PtAl$_{2}$ [Fm-3m, No. 225], Ar at a vacancy trap on the Al sublattice, Ar coordinated by 4 Pt and 6 Al, vacancy formation energy included, Ar referenced to Ar gas and removed Al to elemental Al / r2SCAN+rVV10 on rescaled r2SCAN geometries (remark: not checked against measurements) / solution energy E$_{sol}$ excluding zero-point energy: 5.90 eV / heat of solution with the ZPE correction calculated in r2SCAN: 5.93 eV
reaction Me-amd* → CH3NC(CH3)NCH2* + H* on Ni/Si-terminated NiSi(010) (axes b < a < c), Me-amd: N,N'-dimethylacetamidinate / rev-vdW-DF2 (remark: not checked against measurements) / ΔE$_{r}$ (each adsorbed species calculated separately): -0.35 eV
Al(CH$_{3}$)$_{2}$ adsorbed on the (110) face of NiAl terminated by both aluminum and nickel and already bearing 22.4 nickel adatoms per square nanometer, simulation cell of 0.94 nm² in the surface plane / optB88-vdW//rev-vdW-DF2 (remark: the same calculation in rev-vdW-DF2 missed its lab check on clean surfaces; an adsorbed state may be short-lived) / formation energy with Al(s), CH$_{4}$(g) and H$_{2}$(g) as reference states: -0.71 eV / change in adsorbate binding energy from the clean surface (positive = weakened, negative = strengthened): -0.78 eV
PtSSe on GaS with the Se plane at the interface (Se-Pt-S upward), AbbA CaB stacking, stacking sequence read from the bottom up, capital letters denote anions, lattice-matched by strain / optB86b-vdW (remark: not checked against measurements) / calculated electronic band gap: 1.50 eV
oxidation of the Ge–Si bond in Ge(SiH$_{3}$)$_{2}$(OH)-SiH$_{3}$ (a cluster model of SiGe) by aqueous H$_{2}$O$_{2}$ in the presence of HF, 1 mol dm⁻³ preassociated etchant, 3 further water molecules treated explicitly, oxidation in more than one elementary step / ωB97M-V/C-PCM//B3LYP-D4 (remark: this method missed its lab check) / ΔG of the product complex vs. separated reactants (25 °C): -432.5 kJ mol⁻¹
amorphous In-Ga-O with In:Ga = 1:5, Ga atom (neighbours O at 1.81, 1.88 and 2.00 Å; nearest metal Ga at 2.81 Å; 3.19 Å from the defect) with the most spin in its sphere at an O vacancy holding one H (charge 0; as H on metal; the missing O was bonded to 3 Ga; nearest metals Ga at 2.1 Å, Ga at 2.3 Å, Ga at 2.5 Å, Ga at 3.2 Å and In at 3.4 Å) / LAK on r2SCAN geometries (remark: a learned potential made the glass; this form is never the stable one in HSE06) / integrated s spin density within the atom's PAW sphere: 0.140 electrons / p-orbital spin population in the atom's PAW sphere: 0.113 electrons / d-orbital spin population in the atom's PAW sphere: 0.003 electrons
RuAl(110) with 1.0 F per nm² on the terrace, etch step *Ru + *F → RuF(g) (the Ru is an adatom, and takes F from the terrace), lateral cell area of 1.00 nm² / transition-state theory on rev-vdW-DF2//r2SCAN+rVV10 (remark: not checked against measurements; its electronic state is in doubt; r2SCAN+rVV10's magnetism here may be an artefact; the products lie above the transition state) / lg(k/s⁻¹) for passage over the barrier at 25 °C: 9.8 / lg(k/s⁻¹) for passage over the barrier at 250 °C: 11.0 / lg(k/s⁻¹) for passage over the barrier at 600 °C: 11.6
adsorbed Pd monomer on the clean (0001) surface of beta-Si$_{3}$N$_{4}$ / r2SCAN+rVV10 (remark: this method missed its lab check on metal adatoms; the surface is metastable, as it has a lower form) / adatom adsorption energy E$_{ads}$ (gas-phase atom as zero, negative if bound): -4.340 eV
Dy2O3 [Ia-3], Sr on Dy's site, on the 8a site with 6 O neighbours at a mean 2.28 Å / r2SCAN / N$_{unpaired}$ (excluding 4f, q = +1): 0.0 / N$_{unpaired}$ (excluding 4f, q = 0): 1 / N$_{unpaired}$ (excluding 4f, q = -1): 0.0
tetragonal (P42/nmc) ZrO2 with Mg on 6.25% of the cation sites and W on 6.25% of the cation sites, stress-free, one quasi-random Zr28Mg2W2O64 cell / LDA (remark: the same calculation in r2SCAN+rVV10 missed its lab check; the tetragonal cell is distorted, and is tetragonal only on average) / relative energy with respect to the ferroelectric Pca2_1 phase: 9.7 meV per formula unit
HCOO adsorbed on Ru(0001) precovered with 1.3 hfac per nm², 1.59 nm² cell, hfac: hexafluoroacetylacetonate / RPBE//rev-vdW-DF2 (remark: the same calculation in rev-vdW-DF2 missed its lab check on clean surfaces) / ΔE$_{form}$ with H$_{2}$O, CH$_{4}$ and H$_{2}$ gases as the energy reference: 1.64 eV
TiSi [Pnma, No. 62], phosphorus in an interstitial position ($\mathrm{P_{i}}$), a further low-energy site, P surrounded by 4 Ti and 2 Si, offset 1.85 Å from the closest undisplaced Ti position / r2SCAN (remark: not checked against measurements) / energy above the r2SCAN ground-state configuration (P coordinated by 4 Ti and 4 Si, ZPE not included): 0.14 eV
H-capped (001) face of silicon with 2×1 periodicity, band of the scissor of GeH2 bonded to two Si (one mode per cell) at the reacting site before the step H* + H* → H2(g) (with one atom from each of two neighbouring top atoms that aren't dimerised (SiH-H and GeH-H); each site atom also has an outer H), lateral cell size 2.4 nm² / r2SCAN+rVV10 (remark: not checked against measurements) / infrared intensity I$_{⊥}$ (per cell, field perpendicular to the surface plane): 7.3 km/mol
anatase TiO$_{2}$:F (I41/amd) with F_O on 1.56% of O sites, 9.1×10²⁰ cm⁻³, periodic neutral impurities, r2SCAN lattice of the undoped host, spin-orbit coupling neglected / TASK on r2SCAN geometries (remark: the same calculation in HSE06 missed its lab check) / conductivity effective mass along c (pristine host, rigid-band model, same electron density): 6.26 m_0 / conductivity effective mass perpendicular to c (pristine host, rigid-band model, same electron density): 0.638 m_0
splitting of CCHCHC(O)CCHCHC* into co-products CCHCHCO* and CCHCHC* on the (111) face of platinum / rev-vdW-DF2 / length of the breaking C-C bond at the TS: 1.97 Å / abs(ν$_{imag}$) at the TS, rigid slab: 451 1/cm / net Bader charge on the adsorbate in the activated complex: -0.60 e / zero-point energy correction to the forward activation energy: -0.06 eV
gaseous CuC5F6HN2 in the saturated vapor over solid Cu3(C5HF6N2)3 (C5HF6N2 has SMILES FC(F)(F)c1cc(C(F)(F)F)[n-]n1), crystal of discrete molecules packed in P-1, 2 f.u. in the primitive cell / PBE0-D4//rev-vdW-DF2 (remark: the same calculation in rev-vdW-DF2 missed its lab check on differences between like compounds; melting and decomposition are ignored; this method overstates metal-organics' vapor pressures, on average over tenfold; a very soft mode may overstate the entropy and pressure) / mole fraction at the temperature giving a vapor pressure of 1 Torr: 3.2e-21
GaAs, gold at the gallium position (AuGa), total spin moment of 2 μB in the 0 charge state and 1 μB in the -1 charge state / r2SCAN (remark: the spin is unsure; such values missed their lab check) / structural relaxation energy of the q = 0 state from the atomic positions of the q = -1 state: 0.08 eV / Huang–Rhys factor in charge state 0, starting from the geometry of charge state -1: 6.9 / effective phonon energy at charge 0, 0/-1 configuration coordinate: 11 meV / structural relaxation energy of the q = -1 state from the atomic positions of the q = 0 state: 0.09 eV / Huang–Rhys factor in charge state -1, starting from the geometry of charge state 0: 7.2 / effective phonon energy at charge -1, 0/-1 configuration coordinate: 11 meV
w-GaN with 8.33% P on the anion sublattice, Ga$_{48}$P$_{4}$N$_{44}$ supercell, zero stress / HSE06 (remark: the same calculation in r2SCAN+rVV10 missed its lab check) / high-frequency dielectric constant perpendicular to the c axis: 5.50 / out-of-plane optical dielectric constant (parallel to c): 5.76
a single Cl adatom on Al(100) / RPBE (remark: not checked against measurements) / adatom adsorption energy E$_{ads}$ (gas-phase atom as zero, negative if bound): -3.149 eV
zircon-type ZrSiO$_{4}$, fluorine at the oxygen position (FO), charge 0, spin 1/2, about Cs symmetry, nucleus: Zr with 7 O at 2.12 to 2.34 Å, with the most spin / HSE06 (remark: hardly checked against measurements for such a metal; this charge is never the stable one; much of the isotropic part may be the PAW potential's error; the isotropic part is numerically unsure by about 3 MHz; the orbital term is left out, and may be large; the isotropic part lacks core polarization) / smallest-magnitude principal value of the ⁹¹Zr hyperfine tensor: 77.5 MHz / ⁹¹Zr hyperfine interaction tensor eigenvalue of second-largest magnitude: 114 MHz / zirconium-91 principal hyperfine coupling (largest in magnitude): 165 MHz
amorphous Ga-Zn oxide (Ga:Zn = 1:2), O atom (bonded to 1 Ga and 3 Zn; 3.80 Å from the defect) at an O vacancy (charge +2; the missing O was bonded to 1 Ga and 3 Zn; nearest metals Zn at 2.3 Å, Zn at 2.4 Å, Zn at 2.7 Å, Ga at 3.0 Å and Ga at 3.5 Å) / r2SCAN (remark: such values missed their lab check; a learned potential made the glass) / ¹⁷O quadrupolar coupling constant C_Q: 2.06 MHz / EFG asymmetry parameter η: 0.24
Ti diffusion along the coincidence interface of Ir(111) with O-terminated α-quartz SiO2(0001), matched at 13:4 surface cells, rotated by 13.9°, SiO2 strained by -0.4% and -0.4% / RPBE (remark: the same calculation in r2SCAN missed its lab check; an idealized interface) / Ti_Ir–V_Ir pair migration barrier along [-101]: 2.57 eV / Ti_Ir–V_Ir pair migration barrier along [1-21]: 2.57 eV / Ti interstitial(cy) migration barrier along [-101]: 1.87 eV / Ti interstitial(cy) migration barrier along [1-21]: 1.87 eV
ZrB$_{2}$ [P6/mmm, No. 191], vanadium diffusion by exchange with a vacancy, substitutional on the Zr site, paired with V_Zr / RPBE on r2SCAN geometries (remark: not checked against measurements; may not be converged with the cell's size) / solute–vacancy binding energy (positive = attractive): 0.38 eV
Nb [Im-3m, No. 229], pure shear stress on the (112) plane in the [11-1] direction / r2SCAN (remark: the structure may change to another form before the highest stress) / E$_{strain}$ at shear strain γ = 28%: 160.1 meV per atom
barium-doped HfO$_{2}$ in the polar Pca2_1 phase, Ba on 6.25% of cation sites with compensating V_O on 3.12% of O sites, (001) film, +2% biaxial strain, Hf$_{30}$Ba$_{2}$O$_{62}$ SQS cell, homogeneous polarization switching via Pbcm with O crossing the cation planes / PBEsol (remark: not checked against measurements) / activation barrier for ferroelectric switching: 142.9 meV per formula unit / energy of the switched state referenced to the as-built state, dopants staying on the same sites: 0.0 meV per formula unit / switched charge density along c divided by two (P$_{s}$): 65.4 μC/cm²
bixbyite In$_{2}$O$_{3}$ [Ia-3, No. 206], indium-site vacancy complexed with nitrogen at the oxygen position (VIn–NO), charge +1, spin 1/2, on the In site with 6 O at a mean 2.19 Å, about C1 symmetry, nucleus: In with 6 O at 2.11 to 2.39 Å, 3.55 Å from the atom with the most spin / r2SCAN on HSE06 geometries (remark: this charge is never the stable one) / quadrupolar coupling constant C$_{Q}$ of ¹¹⁵In: 258 MHz / net unpaired spin inside the atomic Voronoi polyhedron: 0.003 electrons
ferroelectric o-phase (Pca21) Hf$_{0.5}$Zr$_{0.5}$O$_{2}$ (111) layer between two grounded Ru (0001) contacts, 6 cation planes thick, ordered alloy, hcp Ru strained to fit the film, abrupt single-domain model, polarization counted from cubic fluorite, with Mg in place of all the outermost cations and 1 O removed for each outermost cation at its top interface / PBEsol on r2SCAN+rVV10 geometries (remark: not checked against measurements) / ferroelectric modulation of the two-interface mean electron barrier (P↑ minus P↓): -0.39 eV / areal energy difference ΔE/A (polarised up minus polarised down): 0.02 J m-2
OH-terminated m-ZrO$_{2}$(-111) (4.5 bridging OH nm⁻²), C atom (bonded to 3 H and C; C-C 1.52 Å) of intact adsorbed GaEt3, adsorption density 0.75 nm⁻² / r2SCAN ΔSCF on r2SCAN+rVV10 geometries (remark: its lab check passed, but had no case like this; a bond of the surface opens) / C 1s BE (vs. E$_{vac}$ of the adsorbate-free surface, one-point calibration to experiment): 289.38 eV
AlN, nitrogen-site vacancy complexed with scandium at the aluminum position (VN–ScAl), charge +2, spin 1/2, about Cs symmetry, nucleus: Al with 4 N at 1.88 to 1.93 Å, 5.36 Å from the atom with the most spin, mean of 2 alike / HSE06 (remark: rough, as it's sensitive to the k-mesh; the isotropic part lacks core polarization) / principal ²⁷Al hyperfine coupling of smallest magnitude: 11.4 MHz / intermediate-magnitude principal value of the ²⁷Al hyperfine tensor: 11.6 MHz / largest-magnitude principal value of the ²⁷Al hyperfine tensor: 13.6 MHz
gaseous NbHEt4, name: tetraethylhydridoniobium / binary-encounter-Bethe (BEB) theory on Hartree-Fock orbitals with an ωB97M-V threshold (remark: not checked against measurements) / total electron impact ionisation cross-section at 10 eV: 0.349 Å² / total electron impact ionisation cross-section at 12 eV: 1.57 Å² / total electron impact ionisation cross-section at 15 eV: 4.23 Å² / total electron impact ionisation cross-section at 20 eV: 10.5 Å² / total electron impact ionisation cross-section at 30 eV: 19.6 Å² / total electron impact ionisation cross-section at 50 eV: 26.8 Å²
hydroxylated TiO$_{2}$ (anatase) (001), 4.7 terminal OH/nm^2, reaction OH* + H2O2 → OOH* + H2O (surface group's replacement), 1.28 nm² slab cell / rev-vdW-DF2//r2SCAN+rVV10 (remark: not checked against measurements; a higher saddle may lie on the way) / E$_{a}$ (relative to the adsorbed state): 0.71 eV / saddle-point energy relative to the separated reactants: -0.11 eV / reverse barrier from the adsorbed products: 0.42 eV / energetic span δE, max(E$_{j}$ − E$_{i}$) with state j after state i, desorption included: 0.81 eV
AlSb [F-43m, No. 216], Si substituting for Sb at the Al core of a 30° Shockley partial, Burgers vector 1/6⟨112⟩, line along ⟨110⟩, glide plane (111), core structure: glide set, with its core atoms paired along the line, one defect per 17.5 Å of line / HSE06 on r2SCAN geometries (remark: the same calculation in r2SCAN missed its lab check in Si; includes the potential of a charged line, which depends on the cell) / segregation energy to the dislocation with E$_{F}$ at VBM + 0.28 eV, sign chosen so that positive means attraction: 0.55 eV / segregation energy to the dislocation with E$_{F}$ at VBM + 1.35 eV, sign chosen so that positive means attraction: -0.06 eV